First-principles data

gaseous ScCl2(PH3), name: dichloro(phosphine)scandium | ωB97M-V//ωB97X-D3(BJ) (remark: not checked against measurements) | adiabatic electron affinity (the anion is in loosely held pieces) 0.80 eV
the reaction HF* → F* + H* on Al-terminated Al3Ti(110) precovered with 15.0 F per nm², 1.4 nm² cell | harmonic transition-state theory on optB88-vdW//rev-vdW-DF2 (remark: the same calculation in rev-vdW-DF2 missed its lab check on clean surfaces' barriers; the layer has a lower arrangement that the search missed; the barrier may be too high, as the path starts above the reactants' lowest state; the surface itself rearranges; counts from the reactant's rearranged layer; the top may be too high, as its layer is in a higher form than the reactant's; may include a further rebuilding of the surface; a lower path, on which other bonds change too, may exist; the saddle is mainly another motion than the bond's breaking) | log10 of the reaction probability per collision from the gas (300 °C, if the layer doesn't block it) -14.3
SnF4(001), reaction Sn(PEt3)2* + 4 F* → Sn vacancy + SnF4(PEt3)2(g) at a top Sn atom (originally bonded to 6 F), cell area 1.65 nm² | r2SCAN+rVV10 (remark: not checked against measurements; a state may be metastable) | desorption energy of the etch product 3.96 eV
bare Ag(111), ordered monolayer of the thiol C11H25NS (R-SH → RS* + ½ H2, R = 11-aminoundecyl) | rev-vdW-DF2 (remark: not checked against measurements; without the metal adatoms that real thiolates bind; a small difference, which magnifies errors) | reaction energy per added molecule (on going from 3.97 to 4.63 per nm², negative if favourable) -1.7 eV | reaction energy per added molecule (on going from 4.63 to 5.56 per nm², negative if favourable) -1.5 eV
amorphous Ga-Zn-O with Ga:Zn = 1:2, Zn atom (bonded to 3 O; 3.52 Å from the defect) at interstitial H (charge -1; as a hydroxyl; nearest metals Zn at 2.3 Å, Zn at 2.4 Å, Zn at 2.4 Å, Zn at 2.7 Å and Ga at 2.9 Å) | DFT-r2SCAN (remark: not checked against measurements; a learned potential made the glass; it may ionize in a larger cell; metals trap two of the electrons, and in HSE06 such forms are almost never as stable as charge +1; includes a lasting rearrangement of the glass; without the cell's charged background, about 0.2 eV higher per unit of positive charge; with the core hole its sign may differ) | initial-state Zn 1s binding-energy shift (relative to its element's mean in the defect-free film) 0.48 eV | initial-state Zn 1s binding-energy shift (relative to the same atom without the defect) 0.13 eV
(0001)-oriented hexagonal La2O3 with a hydroxylated surface carrying 10.0 OH sites per nm², Zr atom (in C6H18N3Zr; bonded to 3 N, and to 3 O of the surface) of the adsorbed product of the step O-H* + Zr(NMe2)4 → O-Zr(NMe2)3* + HNMe2, at a coverage of 0.83/nm² | r2SCAN ΔSCF on r2SCAN+rVV10 geometries (remark: not checked against measurements; one of several forms of this termination; the surface is metastable, as it has a lower form; the product may have lower forms; a little less sure, as it converged slowly; less sure for a transition metal in a compound) | core-level Zr 3d5/2 binding-energy shift (relative to Zr bonded to 4 N in gaseous Zr(NMe2)4) -1.27 eV | final-state (screening) part of the Zr 3d5/2 shift (relative to Zr bonded to 4 N in gaseous Zr(NMe2)4) -0.78 eV
ZrSiO4 [I41/amd], P_Si center, charge -1, Cs symmetry, atom: the defect's P, with 3 O and 1 Si as neighbours | DFT-r2SCAN | on-site force constant (stiffest axis, with all other atoms held) 60.3 eV/Å² | on-site force constant (middle axis, with all other atoms held) 38.8 eV/Å² | on-site force constant (softest axis, with all other atoms held) 36.3 eV/Å²
freestanding ZrO2 membrane with (011) faces and 8 cation layers, derived from the polar oIII polymorph (Pca2_1), P ∥ c, 1 × (O → NH) per face, 38 Å² cell | r2SCAN+rVV10 (remark: not checked against measurements; the bare film is only metastable; it may have no barrier to the lower form; sensitive to the arrangement of H; only metastable) | change in ionisation energy from the bare film (from the bulk band edge, mean of both faces) -0.07 eV
Al_Zr point defect close to the interface of amorphous ZrO2 on amorphous Al2O3, layer: amorphous ZrO2, distance from interface 1: 2.7 Å, bonded atoms: 8 O | DFT-HSE06 (remark: one site in one model) | net spin moment (charge state -1) 0.00 μB | length of the Al atom's shortest bond, to O (charge state -1) 1.773 Å | intrinsic atomic orbital (IAO) charge of the Al atom (charge state -1) 1.23 e
amorphous In-Ga-O with In:Ga = 2:1, O atom (bonded to 3 In; 1.83 Å from the defect) at interstitial H (charge +1; as a hydroxyl; nearest metals In at 2.5 Å, In at 2.5 Å, In at 2.6 Å, In at 2.9 Å and Ga at 3.0 Å) | DFT-r2SCAN (remark: not checked against measurements; a learned potential made the glass; without the cell's charged background, about 0.2 eV higher per unit of positive charge; with the core hole its sign may differ) | initial-state O 1s binding-energy shift (relative to its element's mean in the defect-free film) -0.23 eV | initial-state O 1s binding-energy shift (relative to the same atom without the defect) 0.35 eV
SiH3N(CH3)2(ads) → N(CH3)2(ads) + SiH3(ads) on NbSi2(10-12) (Si termination, Cl precoverage 9.1 nm⁻²), A = 1.53 nm² | RPBE//rev-vdW-DF2 (remark: the layer has a lower arrangement that the search missed; the surface itself rearranges; the layer rearranges into a higher form than its reference, and a lower one may exist; the search may have missed a lower arrangement of the layer; may include a further rebuilding of the surface) | energy of the transition state relative to the gas-phase reactant 2.41 eV
second intermediate in the aqueous cleavage of the Si-N bond of Si(NH2)F2-N(SiH3)2 (a cluster model of silicon nitride) by HO2⁻ (keeping its O-O bond), 3 further explicit waters, etchant at 1 mol/L, associative path; at this point: adduct | ωB97M-V/SMD//B3LYP-D4 | Si-N Wiberg bond order (bond to the leaving group) 0.75 | intrinsic atomic orbital charge on the central Si 1.88 e | intrinsic atomic orbital charge on the leaving N -1.31 e | Si-O Wiberg bond order (new bond) 0.73